## CsBaP₇ [P2₁/m, no. 11]
r2SCAN+rVV10 results
ΔE_f: -0.55 eV atom⁻¹

## Ba4Bi2O [I4/mmm]
r2SCAN+rVV10 results
V/N: 36.9 Å^3/atom

## HfO2: polar orthorhombic HfO2 with 2 H added, in charge state +2, structure 2ea8aa
DFT (r2SCAN) results
energy change from the start: -0.78 eV

## RbGaH₂ [Cmcm, no. 63]
DFT (r2SCAN) results
ΔE_f: -0.30 eV atom⁻¹